Simulation summary

rev-vdW-DF2//r²SCAN+rVV10 gives initially clean RuAl(110) after adsorption of 12.0 O atoms per nm² (1.00 nm^2 surface supercell) (remark: a rebuilt layer, which a real surface needn't reach; r2SCAN+rVV10 missed its lab check on level shifts; r2SCAN+rVV10's magnetism here may be an artefact; this coverage is unstable against its neighbours, or a lower structure was missed) an electronic work function of 5.01 eV and a work function change relative to the unmodified surface of 0.09 eV. rev-vdW-DF2 predicts that an adlayer of vtms on Al-terminated θ-CuAl2(001) (1.46 nm² cell, vtms: vinyltrimethylsilane, SiC5H12) (remark: the surface itself rearranges; a forced packing, past saturation) has a work function at a coverage of 3.4 per nm² of 4.11 eV, a mean Bader charge per adsorbate at 3.4 per nm² of -1.33 e, a work function at a coverage of 4.1 per nm² of 4.01 eV, a mean Bader charge per adsorbate at 4.1 per nm² of -1.35 e and a work function at a coverage of 5.5 per nm² of 3.80 eV. rev-vdW-DF2 gives CHC* on Al/Ir-terminated IrAl(110) (cell cross-section 1.02 nm^2) a work function at a coverage of 9.8 per nm² of 3.21 eV and a mean Bader charge per adsorbate at 9.8 per nm² of -0.73 e. rev-vdW-DF2//r²SCAN+rVV10 gives the Al(110) surface carrying 26.7 adsorbed oxygen atoms per nm², with no termination before adsorption (0.90 nm^2 surface supercell) (remark: a rebuilt layer, which a real surface needn't reach; r2SCAN+rVV10 missed its lab check on level shifts) an electronic work function of 4.79 eV and a work function change relative to the unmodified surface of 0.53 eV. r²SCAN+rVV10 predicts that TiN(111), with a full layer of O in the places of the next N (0.93 nm^2 surface supercell) has an electronic work function of 5.63 eV. RPBE on rescaled r²SCAN geometries predicts that a freestanding nanowire (growth direction [110], diameter 1.04 nm) of tungsten (space group Im-3m) (24 atoms/cell) (remark: this method missed its lab check on elements' work functions) has a workfunction ϕ of 4.19 eV. PBEsol on rescaled r²SCAN geometries predicts that a freestanding nanowire (growth direction [110], diameter 0.48 nm) of elemental silver (space group Fm-3m) (3 atoms/cell) (remark: this method missed its lab check on elements' work functions) has a workfunction ϕ of 4.57 eV. RPBE on rescaled r²SCAN geometries predicts that a freestanding nanowire (growth direction [2-1-10], diameter 1.21 nm) of ruthenium metal (space group P63/mmc) (23 atoms/cell) (remark: this method missed its lab check on elements' work functions) has a workfunction ϕ of 4.49 eV. r²SCAN+rVV10 predicts that a pseudomorphically strained W thin film on an adsorbate-free MgO(100) substrate (2 ML) has an electronic work function (EWF) of 4.53 eV, a nearest-neighbor distance from the first layer to substrate O of 2.34 Å, a net Bader charge per atom of the first layer of -0.04 e, a magnitude of the Hirshfeld spin moment per top-layer atom of 0.00 μB and a top-layer d-band centroid relative to the Fermi energy of -0.04 eV. rev-vdW-DF2 gives an adlayer of TaCp on N-terminated ε-TaN(10-11) (cell cross-section 1.96 nm^2) a work function at a coverage of 2.0 per nm² of 3.54 eV, a mean Bader charge per adsorbate at 2.0 per nm² of 0.66 e, a work function at a coverage of 2.6 per nm² of 3.62 eV, a mean Bader charge per adsorbate at 2.6 per nm² of 0.65 e, a work function at a coverage of 3.1 per nm² of 3.67 eV and a mean Bader charge per adsorbate at 3.1 per nm² of 0.65 e. r²SCAN+rVV10 gives Ga adatom on free-standing N-doped monovacancy graphene, with the 3 atoms around the C vacancy replaced by N (adsorption configuration, supercell of 71 atoms excluding the adatom) a Φ (atom side) of 4.57 eV. PBEsol on rescaled r²SCAN geometries predicts that a free-standing 1.24 nm thick (100) film of CoSi2 (space group Fm-3m) (9 atomic layers, both faces Si-terminated, with 7.1 Cl atoms/nm² adsorbed in an ordered layer on the top face) (remark: this method missed its lab check on elements' work functions) has a work function Φ averaged over both faces of 5.09 eV. DFT-r2SCAN predicts that a free-standing 0.64 nm thick (001) film of TiSi2 (space group Fddd) (with a the shortest axis and c the longest, 3 atomic layers, with 5.1 H atoms/nm² adsorbed in an ordered layer on the top face) (remark: this method missed its lab check on elements' work functions) has a work function Φ averaged over both faces of 3.98 eV. rev-vdW-DF2 predicts that an adlayer of Me-amd on Sc/Si-terminated ScSi(010) (axes c < a < b) (1.6 nm² cell, Me-amd: N,N'-dimethylacetamidinate) (remark: a forced packing, past saturation) has a work function at a coverage of 4.4 per nm² of 2.86 eV and a mean Bader charge per adsorbate at 4.4 per nm² of -0.70 e. PBEsol on rescaled r²SCAN geometries predicts that a freestanding 3.94 nm (100) film of molybdenum (space group Im-3m) (25-atomic-layer-thick film) (remark: this method missed its lab check on elements' work functions) has a workfunction ϕ of 3.96 eV. rev-vdW-DF2 predicts that an adlayer of CH on Ni-terminated δ-Ni2Si(100) (axes b < a < c) (1.05 nm² cell) has a work function at a coverage of 7.6 per nm² of 4.24 eV and a mean Bader charge per adsorbate at 7.6 per nm² of -1.14 e. rev-vdW-DF2 predicts that OH-covered Ru/Si-terminated RuSi(110) in the CsCl structure (cell cross-section 0.97 nm^2) has a work function at a coverage of 1.0 per nm² of 5.10 eV, a mean Bader charge per adsorbate at 1.0 per nm² of -0.81 e, a work function at a coverage of 4.1 per nm² of 5.07 eV, a mean Bader charge per adsorbate at 4.1 per nm² of -0.79 e, a work function at a coverage of 6.2 per nm² of 4.88 eV and a mean Bader charge per adsorbate at 6.2 per nm² of -0.79 e. r²SCAN+rVV10 gives Fe grown pseudomorphically on Pt(111) (1-ML overlayer) (remark: the slab's magnetism may be an artefact) an electronic work function (EWF) of 4.69 eV, a nearest-neighbor distance from the first layer to substrate Pt of 2.59 Å, a net Bader charge per atom of the first layer of 0.36 e, a magnitude of the Hirshfeld spin moment per top-layer atom of 3.16 μB and a top-layer d-band centroid relative to the Fermi energy of -1.44 eV. rev-vdW-DF2 predicts that Si-terminated Mo3Si(110) with an adlayer of C atoms (cell cross-section 1.35 nm^2) has a work function at a coverage of 0.7 per nm² of 4.76 eV and a mean Bader charge per adsorbate at 0.7 per nm² of -1.44 e. r²SCAN+rVV10 gives pseudomorphic Ir on Ag(111) (1 monolayer) an electronic work function (EWF) of 5.91 eV, a nearest-neighbor distance from the first layer to substrate Ag of 2.82 Å, a net Bader charge per atom of the first layer of -0.13 e, a magnitude of the Hirshfeld spin moment per top-layer atom of 0.75 μB and a top-layer d-band centroid relative to the Fermi energy of -1.47 eV. rev-vdW-DF2 predicts that the NH adsorbate layer on the Si termination of hexagonal MoSi2(10-11) (cell cross-section 1.07 nm^2) has a work function at a coverage of 9.4 per nm² of 3.01 eV, a mean Bader charge per adsorbate at 9.4 per nm² of -1.50 e, a work function at a coverage of 11.2 per nm² of 3.29 eV and a mean Bader charge per adsorbate at 11.2 per nm² of -1.49 e. r²SCAN+rVV10 gives Nb grown pseudomorphically on Ir(111) (2 ML) an electronic work function (EWF) of 5.27 eV, a nearest-neighbor distance from the first layer to substrate Ir of 2.75 Å, a net Bader charge per atom of the first layer of 0.49 e, a magnitude of the Hirshfeld spin moment per top-layer atom of 0.00 μB and a top-layer d-band centroid relative to the Fermi energy of 0.87 eV. r²SCAN+rVV10 predicts that W grown pseudomorphically on Ta(100) (3 ML) has an electronic work function (EWF) of 4.05 eV, a nearest-neighbor distance from the first layer to substrate Ta of 2.78 Å, a net Bader charge per atom of the first layer of -0.33 e, a magnitude of the Hirshfeld spin moment per top-layer atom of 0.65 μB and a top-layer d-band centroid relative to the Fermi energy of 0.13 eV. RPBE on rescaled r²SCAN geometries gives a freestanding 1.78 nm (11-20) film of osmium (space group P63/mmc) (13-atomic-layer-thick film) (remark: this method missed its lab check on elements' work functions; the relaxation wasn't fully converged) a workfunction ϕ of 4.62 eV. DFT-r2SCAN gives a freestanding 1.1 nm (111) film of rhodium metal (space group Fm-3m) (5-atomic-layer slab, ordered F adsorption on the top side at a coverage of 8 × 10¹⁴ atoms/cm²) (remark: this method missed its lab check on elements' work functions) a work function Φ averaged over both faces of 5.96 eV. rev-vdW-DF2 gives atomic aluminum adsorbed as a layer on Ir(211) (cell cross-section 1.09 nm^2) a work function at a coverage of 7.3 per nm² of 4.55 eV, a mean Bader charge per adsorbate at 7.3 per nm² of 1.40 e, a work function at a coverage of 11.0 per nm² of 4.46 eV, a mean Bader charge per adsorbate at 11.0 per nm² of 1.29 e, a work function at a coverage of 14.6 per nm² of 4.51 eV and a mean Bader charge per adsorbate at 14.6 per nm² of 1.11 e. r²SCAN+rVV10 predicts that initially bare NiAl(110), after adsorbing 8.7 H per nm² (0.92 nm² cell) (remark: this method missed its lab check on level shifts) has an electronic work function of 4.33 eV and a work function change relative to the unmodified surface of -0.55 eV. r²SCAN+rVV10 gives Fe grown pseudomorphically on W(110) (2 ML) an electronic work function (EWF) of 4.16 eV, a nearest-neighbor distance from the first layer to substrate W of 2.57 Å, a net Bader charge per atom of the first layer of -0.03 e, a magnitude of the Hirshfeld spin moment per top-layer atom of 3.06 μB and a top-layer d-band centroid relative to the Fermi energy of -1.16 eV. PBEsol on rescaled r²SCAN geometries gives a freestanding nanowire (growth direction [100], diameter 0.63 nm) of zirconium mononitride (space group Fm-3m) (modeled as a periodic Zr6N6 cell of 12 atoms) (remark: this method missed its lab check on elements' work functions) a workfunction ϕ of 2.59 eV. PBEsol on rescaled r²SCAN geometries predicts that a free-standing 1.24 nm thick (111) film of NiSi2 (space group Fm-3m) (12 atomic layers, both faces Si-terminated and cut 0.78 Å above the next Ni layer, with 8 Cl atoms/nm² adsorbed in an ordered layer on the top face) (remark: this method missed its lab check on elements' work functions) has a work function Φ averaged over both faces of 5.01 eV. RPBE on rescaled r²SCAN geometries predicts that a freestanding 1.17 nm (11-20) film of tungsten carbide (space group P-6m2) (8-atomic-layer-thick film) (remark: this method missed its lab check on elements' work functions) has a workfunction ϕ of 4.54 eV. RPBE on rescaled r²SCAN geometries predicts that a freestanding nanowire (growth direction [2-1-10], diameter 0.48 nm) of molybdenum phosphide (space group P-6m2) (modeled as a periodic Mo2P2 cell of 4 atoms) (remark: this method missed its lab check on elements' work functions) has a workfunction ϕ of 4.32 eV.